Calculated properties

Within WC, Co₈NbTa₂Ti in Pmm2 is found to have a near-Fermi-level density of states (DOS, window half-width ≈ 0.4 eV) of 1.513 states/eV per atom, a degree of spin polarisation around E_F of -14.60 % and a maximum spin magnetic moment on a single atom of 0.510 μ_B.